At the DD-PBE0 on HSE06 geometries level, a lanthanum atom occupying a zirconium lattice site complexed with an oxygen vacancy in monoclinic zirconium(IV) oxide (charge -2, spin 1/2, on the O site with 3 Zr at a mean 2.09 Å, about C1 symmetry, nucleus: Zr with 6 O at 2.16 to 2.46 Å, with the most spin) (remark: hardly checked against measurements for such a metal; the orbital term is left out, and may be large; the isotropic part lacks core polarization) shows an anisotropic component (A∥ − A_iso)/2 of the ⁹¹Zr hyperfine tensor of 12.6 MHz.